Simulation summary

Task: estimate the scalar-relativistic LDA result for a pair of neutral Zn and W atoms in vacuum (lowest potential curve found, separated-atom asymptote set to zero) (remark: not checked against measurements; lacks spin-orbit coupling, which matters here).
Answer: pair potential V(r) at r = 1.6 Å 10.65 eV, pair potential V(r) at r = 1.8 Å 4.074 eV, pair potential V(r) at r = 2 Å 0.860 eV, pair potential V(r) at r = 2.2 Å -0.513 eV and pair potential V(r) at r = 2.4 Å -0.994 eV

Task: estimate the r²SCAN result for an O atom (bonded to 4 In; 3.11 Å from the defect) at an O vacancy (charge 0; the missing O was bonded to 3 In; nearest metals In at 1.3 Å, In at 1.9 Å, In at 2.5 Å, In at 3.6 Å and In at 3.6 Å) in amorphous In-Ga-Zn-O (In:Ga:Zn = 10:1:1) (remark: not checked against measurements; a learned potential made the glass; includes a lasting rearrangement of the glass; with the core hole its sign may differ).
Answer: initial-state O 1s core-level shift (CLS) from the mean O binding energy in the defect-free film 0.22 eV and O 1s binding energy shift in the initial-state approximation, relative to the same atom without the defect 0.02 eV

Q: What does a mean-field microkinetic model on RPBE//rev-vdW-DF2 (worse than guessing on published processes) give for ruthenium growth on Ru(0001) by thermal ALD with sequential pulses of Ru(COD)(CO)3, O2 and CH3OH (doses: 10 Pa for 2 s then 100 Pa for 10 s then 100 Pa for 10 s, with 5 s purges, cod: 1,5-cyclooctadiene) (remark: this model missed its lab check; the model has no sink for the precursor's carbon, so any that stays limits growth; etching; that may be false, as this functional puts deposition too far uphill; the cycles swing, perhaps falsely, and their mean is taken; etching may be this functional's error)?
A: The net growth per cycle (GPC) of Ru at 400 °C is -0.57 atoms/nm².

Q: What does r²SCAN-D4//ωB97X-D3(BJ) give for the gas-phase dissociative ionization e⁻ + P(OEt) → P + OEt⁺ (rearranged) + 2 e⁻ (remark: not checked against measurements)?
A: The thermochemical threshold at 0 K is 9.63 eV.

Task: estimate the RPBE//rev-vdW-DF2 result for the reaction Ir(C2H4)2(acac)* → Ir(C2H4)(acac)* + C2H4* on Ir(111) (acac: acetylacetonate) (remark: it probably has a faster way to split; DFT didn't follow the whole path).
Answer: transition-state energy relative to the gas-phase reactant 0.87 eV

Task: estimate the r²SCAN+rVV10 result for vacancy-compensated Ca-doped Pca2₁ HfO2, Ca on 3.12% of cation sites and vacancies on 1.56% of O sites (film orientation (001), -2% biaxial strain, Hf31CaO63 simulation cell, one quasi-random structure) (remark: not checked against measurements).
Answer: calculated E_gap (counting any defect levels) 4.08 eV

Q: What does transition-state theory on ωB97M-V//PBE0-D3(BJ) give for the gas-phase reaction RhCp(C2H4)2 + NH3 → Rh(NH2)(C2H4)2 + CpH (remark: not checked against measurements; the saddle lies below the separated products; the barrier from the reactants' complex may be much higher)?
A: The log10 of the pseudo-first-order rate constant in s⁻¹ at 100 Pa of co-reactant and 200 °C is -16.7, the log10 of the pseudo-first-order rate constant in s⁻¹ at 100 Pa of co-reactant and 300 °C is -13.4 and the log10 of the pseudo-first-order rate constant in s⁻¹ at 100 Pa of co-reactant and 400 °C is -11.1.

Task: estimate the HSE06 on r²SCAN geometries result for an O vacancy (charge +1; the missing O was bonded to 3 Ga; nearest metals Ga at 1.7 Å, Ga at 1.7 Å, Ga at 2.5 Å, Ga at 3.1 Å and Ga at 3.1 Å) in amorphous Ga2O3 (remark: not checked against measurements; a learned potential made the glass; this form is never the stable one in HSE06).
Answer: standard deviation of the complete electron paramagnetic resonance line shape from hyperfine coupling to indium, gallium and hydrogen nuclei 92.3 mT, overall ESR hyperfine broadening from In, Ga and H nuclei (standard deviation σ, single dominant nucleus excluded) 33.1 mT and normalized participation ratio of the spin density (~180-atom cell) 0.034

Q: What does PBE0-D3(BJ)//ωB97X-D3(BJ) give for the gas-phase ion-pair formation e⁻ + ZrCl3(OEt) → ZrCl2(OEt)⁺ + Cl⁻ + e⁻ (remark: not checked against measurements)?
A: The thermochemical threshold at 0 K is 8.47 eV.

Task: estimate the HSE06//r²SCAN+rVV10 result for the removal of one surface atom as SiF3(g) on Si0.5Ge0.5(100)-(2×1), with one H on each dimer atom, after adsorbing 3.3 HF per nm² (1.23 nm² cell) (remark: not checked against measurements; a rebuilt layer, which a real surface needn't reach; an upper bound; one random arrangement of the alloy).
Answer: removal energy of the most easily removed site found, with surface species providing any ligands 2.85 eV

Q: What does r²SCAN with semicore states give for an O atom (bonded to 2 In, 1 Ga and 1 Zn at 1.92 to 2.16 Å) in amorphous InGaZnO4 of low density (4.75 g/cm³) (defect-free, quenched sample 5) (remark: such values missed their lab check; a learned potential made the glass)?
A: The oxygen-17 quadrupolar coupling C_Q is -1.76 MHz.

Task: estimate the HSE06 on r²SCAN+rVV10 geometries result for an SnS-type monolayer of SnTe (at +4% biaxial strain, relaxed from a polar start) (remark: not checked against measurements).
Answer: calculated E_gap 1.42 eV

Task: estimate the scalar-relativistic r²SCAN result for a pair of neutral F and Sb atoms in vacuum (lowest electronic state located, positive if the negative end points away from Sb).
Answer: dipole at 1.1 Å internuclear separation -2.66 D, dipole at 1.2 Å internuclear separation -2.08 D, dipole at 1.3 Å internuclear separation -1.52 D, dipole at 1.4 Å internuclear separation -0.95 D, dipole at 1.5 Å internuclear separation -0.36 D and dipole at 1.6 Å internuclear separation 0.24 D

Q: What does PBEsol ΔSCF on r²SCAN+rVV10 geometries give for a C atom (in C4H11NSi; bonded to 3 H and C; C-C 1.51 Å) of reacted SiH3(NEt2) (split into C4H11NSi (on Al and Ru) and 2 × H (on Ru)) on pristine RuAl (110) facet (areal coverage of 1.00 per square nanometer) (remark: its lab check passed, but had no case like this; other products may be lower)?
A: The binding energy of the C 1s photoemission line (zero at the Fermi level, calibrated using one measured line) is 284.52 eV.

Task: estimate the PBE0-D3(BJ)//ωB97X-D3(BJ) result for the appearance of Br⁺ from gaseous ZrBr4 under electron impact (co-products: ZrBr3 + 2 e⁻) (remark: not checked against measurements).
Answer: thermochemical threshold at 0 K 15.95 eV

Q: What does rev-vdW-DF2 give for solid In(C6H14NS)2Cl (C6H14NS has SMILES CN(C)CC(C)(C)[S-]) (molecular solid, space group P212121, 4 formula units in the primitive cell) (remark: this method missed its lab check on differences between like compounds; this functional's sublimation energies depend on the pseudopotentials)?
A: The vibrationless sublimation energy Δ_subE at 0 K is 135.6 kJ mol⁻¹, the ΔH_subl at 298 K (est., static energy less 2RT) is 130.6 kJ mol⁻¹, the crystal dissociation energy into unrelaxed monomers is 141.4 kJ mol⁻¹ and the energy change upon gas-phase geometry optimization of a molecule extracted from the crystal is -5.9 kJ mol⁻¹.

Q: What does transition-state theory on r²SCAN+rVV10 give for MoO2Cl2 adsorbed on a full inhibitor layer of pyridine (bound by pyridine → pyridine*; 2.1 per nm²) on amorphous SiO2 with 4.1 OH/nm² (1.45 nm² supercell, gas pressure 10 Pa) (remark: not checked against measurements; one patch of a glass that a learned potential made; the slab has a lower form; with estimated vibrations)?
A: The common logarithm of the fraction of sites occupied by the intact molecule at equilibrium at 400 °C, disregarding reactions is -5.6.

Task: estimate the HSE06 result for nitrogen substituting for oxygen in amorphous indium gallium zinc oxide (In:Ga:Zn = 1:3:2) (on O site, pre-defect bond distances 1.89 Å to Ga and 1.99/1.99/2.00 Å to Zn) (remark: a learned potential made the glass; not checked against measurements, and a related check on crystals missed; a single hole may be bound too weakly; one site in one model).
Answer: donor ionization energy (+/0) 0.65 eV, (0/−) level's depth below the conduction band minimum 1.22 eV, (+/0) level relative to the valence band maximum 2.07 eV and acceptor ionization energy (0/−) 1.51 eV

Q: What does optB88-vdW//r²SCAN+rVV10 give for MoCl5 adsorbed on a full inhibitor layer of ethanethiol (bound by EtSH → C2H5S* + ½ H2; 6.1 per nm²) on bare tungsten(110) (1.48 nm² periodic slab model) (remark: not checked against measurements; the adsorbed precursor is ionized, so this holds only at about one per cell)?
A: The E_ads of the molecule (negative = bound) is -1.57 eV.

Q: What does ωB97M-V//ωB97X-D3(BJ) give for the gas-phase dissociation Rh(NMe2)2⁺ → Rh(NMe2)⁺ + NMe2 (remark: not checked against measurements; a ground state's spin is unsure; spin-contaminated)?
A: The 0 K dissociation energy is 2.47 eV.

Task: estimate the r²SCAN result for Pca2₁ ZrO2 with 3.12% Y on cation sites and 1.56% F on anion sites (stress-free, one Zr31YO63F SQS, monodomain, 1 = long axis, 3 = polarization direction with fluorite as the nonpolar reference) (remark: not checked against measurements).
Answer: d33 -1.8 pm/V, d31 -3.7 pm/V, d32 -2.9 pm/V, d15 -3.7 pm/V, d24 8.5 pm/V and d33,f with in-plane substrate clamping, along c -3.82 pm/V

Q: What does HSE06 (partly with r²SCAN force constants) + T-matrix and Boltzmann transport give for the point defect Bi_Si in 4H-CSi (4H polytype, Si(h) site, q = +1, no phonon-carrier scattering, directionally averaged) (remark: the same calculation in r2SCAN missed its lab check on dopants that give free carriers; the defect's scattering is probably a little low; from a small supercell, whose images affect the defect strongly)?
A: The κL at 300 K with 1 × 10¹⁷ defects/cm³ is 463 W m-1 K-1, the phononic thermal conductivity at 300 K with 1 × 10¹⁸ defects per cubic centimeter is 418 W m-1 K-1, the phonon thermal conductivity at 300 K and a defect density of 1 × 10¹⁹ cm⁻³ is 306 W m-1 K-1 and the 300 K lattice thermal conductivity at a defect density of 1E20 cm-3 is 139 W m-1 K-1.

Q: What does PBEsol + Boltzmann transport with a constant mean free path give for RbTe6 [C2/c] (r2SCAN structure, axes b < a < c) (remark: the same calculation in r2SCAN missed its lab check; without dispersion, so weakly bound layers or chains may lie too far apart; so anisotropic that a polycrystal's value can lie far from the mean; numerically unsure, as it hardly conducts in one direction)?
A: The effective carrier density derived from the magnitude of the averaged Hall coefficient at 295 K is 0.0601 ×10²² cm⁻³.

Q: What does r²SCAN give for slip by 1/2[1-10] on (110) in ZnTe [F-43m] (remark: not checked against measurements)?
A: The γ_usf, relaxed parallel as well as perpendicular to the slip plane is 610 mJ/m² and the normalised shear displacement at the peak of the γ-line, relaxed laterally and along the normal is 0.5.

Q: What does LAK on r²SCAN geometries give for an O atom (bonded to 1 In, 2 Ga and 1 Zn; to 2 Ga and 1 Zn without the defect; 3.12 Å from the defect) at an O vacancy (charge +2; the missing O was bonded to 2 Ga and 1 Zn; nearest metals Zn at 1.6 Å, Ga at 2.4 Å, Ga at 2.7 Å, Zn at 3.5 Å and Ga at 3.5 Å) in amorphous In-Ga-Zn oxide (In:Ga:Zn = 2:3:1) (remark: such values missed their lab check; a learned potential made the glass)?
A: The oxygen-17 quadrupolar coupling C_Q is 2.89 MHz.

Task: estimate the r²SCAN (VASP) result for Be solute atom at an Cd lattice site near the I2 SF on (0001) of hexagonal CdSe [P6_3mc] (defect charge of 0) (remark: not checked against measurements).
Answer: E_seg at the site nearest the fault plane, negative for binding -0.009 eV, segregation energy at the lowest-energy site near the fault (negative = bound) -0.019 eV and change in the fault energy per 1% of sites (of the Cd sites, estimated for a dilute random solution) -0.3 mJ/m²

Task: estimate the r²SCAN+rVV10 result for a 3-atom Bi cluster on bare NiSi(010), in the setting Pnma, whose b is the shortest axis (energetically lowest form found, including reactive binding to the surface) (remark: this method missed its lab check; may include a change of the surface itself; it reacts with the surface, and a lower structure may well be missing; the thin slab distorts; the surface is metastable, as it has a lower form).
Answer: binding energy per atom relative to isolated adatoms (positive = bound) -0.01 eV and cluster binding energy per atom with respect to atoms in vacuum (> 0 if bound) 3.45 eV

Q: What does r²SCAN-D4/SMD//B3LYP-D4 give for the aqueous In(OH)F(H2O)-NHIn(OH)2(H2O) + F⁻ reaction (In–N cleavage, InN cluster model) (3 additional explicit water molecules, 1 M etchant, pathway in which the metal first binds the incoming group) (remark: this method missed its lab check; the change with temperature is unreliable; the metal has fewer neighbors than in many solids, so may react far more easily than its film; the metal may hold too few waters; ωB97M-V's barriers on metals are below measured ones; forms with a further bridge, which can be much lower, were left out)?
A: The per-bond log10 TST rate (rate in s⁻¹) for 1 M etchant at T = 80 °C is 3.7.

Task: estimate the a collision-limit estimate on ωB97M-V//PBE0-D3(BJ) result for the gas-phase reaction BF3(NH3) → BF3 + NH3 (remark: not checked against measurements).
Answer: upper bound on log10(k∞/s⁻¹) at 200 °C 8.4, upper bound on log10(k∞/s⁻¹) at 300 °C 9.9 and upper bound on log10(k∞/s⁻¹) at 400 °C 11.0

Q: What does r²SCAN-D4//ωB97X-D3(BJ) give for the gas-phase ion-pair formation e⁻ + BMe2(NSi2H6) → BMe2⁺ + NSi2H6⁻ + e⁻ (remark: not checked against measurements)?
A: The thermochemical threshold at 0 K is 8.63 eV.

Q: What does scalar-relativistic LDA give for a pair of neutral Mo and Sn atoms in vacuum (b = 0 trajectory on the lowest electronic state found, as a function of relative translational energy) (remark: not checked against measurements)?
A: The closest-approach distance at 1000 eV is 0.700 angstrom and the closest-approach distance at 3000 eV is 0.500 angstrom.

Q: What does PBE0-D3(BJ)/SMD//B3LYP-D4 give for Si-Si bond cleavage in Si(OH)3-SiH3 (a cluster model of silicon) by HF2⁻ in aqueous solution (no further explicit waters, etchant at 1 mol/L, associative path) (remark: this method missed its lab check; with so few waters the separated reactants lie too high, so the etchant seems too reactive)?
A: The relative Gibbs energy of the pre-reactive complex (25 °C, separated reactants as zero) is -7.7 kJ mol⁻¹, the free energy of the Si–F bond-forming transition state TS1 relative to the isolated reactants at 25 °C is 32.7 kJ mol⁻¹, the free energy of the adduct intermediate relative to the isolated reactants at 25 °C is 16.8 kJ mol⁻¹, the ΔG(25 °C) for separated reactants → TS2 (2 H transfers accompanying Si–Si cleavage) is 43.0 kJ mol⁻¹ and the product-complex free energy at 25 °C, referenced to the free reactants is -85.7 kJ mol⁻¹.